Simulation summary

Mg4Rh2AuCu (space group #166), neutral rhodium vacancy, 32-atom cell; MS-B86bl; average DOS within approximately ±0.4 eV of the Fermi level: 0.389 states/eV per atom
AgZn2BO4 (space group I-42m), (100) surface, 9.5 Å film; DFT-LDA (remark: doubtful: it includes the strain energy of another functional's geometry); surface formation energy: 1.80 J/m2
TiMo2VS8 (space group #156), selenium on the sulfur site (site 2 of 8), 1 in 24; DFT-LDA (remark: doubtful: it includes the strain energy of another functional's geometry); ΔE_sub: 0.62 eV
D022 VAl3 (space group #139), zirconium on the aluminum site (site 2 of 2), 6.67% Zr; SCAN+rVV10; average DOS within approximately ±0.4 eV of the Fermi level: 0.372 states/eV per atom
Ru, hafnium on a lattice site, 1 in 36; DFT (PBEsol); average DOS within approximately ±0.4 eV of the Fermi level: 0.824 states/eV per atom
BaCu4P2 (space group R-3m), (10-11) surface, 6.9 Å film; HSE06 hybrid DFT (remark: doubtful: the cells may differ in a second way, such as a distortion that only some of them made, so their differences needn't come from the stated change); work function φ: 1.47 eV
SrHOBr (space group #186); r2SCAN+D3(BJ); mean atomic volume: 19.8 Å^3/atom
AuAg15In4 (space group #123); r2SCAN+D4+SOC; average DOS within approximately ±0.4 eV of the Fermi level: 0.291 states/eV per atom
Ag2CdSiS4 (space group Pmn21), Tl substituting for Cd, 1 in 4; DFT (PBEsol); net μ_spin per cell: 0.926 μ_B; largest local spin magnetic moment μ_spin: 0.157 μ_B
ScCuIn (space group #194); PET-OMat-S (machine-learned potential); mean atomic volume: 19.0 Å^3/atom
Ti5Cu(100) slab (space group #65), 6.0 Å film; HSE12; average DOS within approximately ±0.2 eV of the Fermi level: 0.476 states/eV per atom
YCuF6 (space group #148); DFT-LDA; largest local spin magnetic moment μ_spin: 1.093 μ_B
Nb5Te4 (space group #87), lead on the niobium site (12-fold site), 1 in 15; r2SCAN-L (remark: doubtful: it includes the strain energy of another functional's geometry); ΔE_sub: 2.23 eV
MnCuGa (space group #187); DFT (PBEsol); magnetic moment per atom: 0.95 μB per atom
ordered InTe0.5Se0.5 (space group #187), gallium on the indium site (next to 1 In and 3 Te), 1 in 16; N12 (remark: doubtful: it includes the strain energy of another functional's geometry); ΔE_sub: -0.17 eV
V2O3(11-20) slab (space group #148), 4.8 Å film; DFT (PBEsol); work function φ: 4.39 eV [experiment: V2O3 (R-3c): work function = 4.9 eV (photoemission spectroscopy)]
dhcp FeH (space group #194); r2SCAN meta-GGA; magnetic moment per atom: 1.28 μB per atom [experiment: FeH (ε' (double hcp), P63/mmc): saturation moment per atom = 1.1 μB (0 K, approximate, x about 1)]
Mg2CdS2Se (space group #36); HSE06 hybrid DFT; median photon energy of the optical transitions: 7.506 eV
W2Cr2CN3 (space group #187), neutral carbon vacancy, 32-atom cell, from the pure elements; PET-OMat-S (machine-learned potential); ΔEf: 1.11 eV
Ni3Pt5Si4 (space group #121); HSEsol; mean atomic volume: 13.9 Å^3/atom
1T-NbTe2, zirconium on the niobium site, 1 in 9; OFR2; average DOS within approximately ±0.4 eV of the Fermi level: 0.607 states/eV per atom
trirutile-type NiTa2O6, aluminum on the nickel site, 1 in 4; r2SCAN+rVV10; net μ_spin per cell: 5 μ_B; largest local spin magnetic moment μ_spin: 1.556 μ_B
VCo3(0001) slab (space group #166), 8.0 Å film; r2SCAN meta-GGA (remark: doubtful); surface formation energy: 2.04 J/m2
Zr3TiRh4 (space group P4/mmm); PET-OMAD-S (machine-learned potential); formation energy: -0.75 eV per atom
La2Y2Sn2O (space group #139); HSE06 hybrid DFT; average DOS within approximately ±0.4 eV of the Fermi level: 0.681 states/eV per atom
In3AlP3As (space group R3m), Se substituting for As (next to 4 In), 1 in 6; HSE06 hybrid DFT; theoretical largest Eg near the Fermi energy: 1.289 eV; theoretical energy gap between occupied and unoccupied states: 0.000 eV
Ag2HgGeS3Se (space group Cm); r2SCAN+SOC (remark: doubtful); mh* (harmonic average over directions): 0.257 m_e
Sr2Pt4Zn3Ga (space group #21), gold on the zinc site (4-fold site), 1 in 9; r2SCAN meta-GGA; ΔE_sub: 0.66 eV
Zr6GaAl (space group P-6m2), neutral Zr vacancy (site 1 of 2), 24-atom cell; r2SCAN+SOC; average DOS within approximately ±0.4 eV of the Fermi level: 0.889 states/eV per atom
TaW2Mo4 (space group I4mm); EAM (force field); elastic stiffness constant C44: 120.2 GPa; Poisson's ratio from the Hill-averaged bulk and shear moduli: 0.305; polycrystalline longitudinal sound velocity: 5.593 km/s; shear sound speed (polycrystalline): 2.964 km/s; elastic Debye temperature θD: 391.2 K
LaSAt (space group #166), chlorine on the sulfur site, 1 in 8; MS1 (remark: doubtful: it includes the strain energy of another functional's geometry); ΔE_sub: 0.77 eV
ordered Cd0.8Zn0.2Te (space group #82), neutral native zinc interstitial, 30-atom cell, from the pure elements; HSE06 hybrid DFT (remark: doubtful: it includes the strain energy of another functional's geometry); ΔEf: 2.06 eV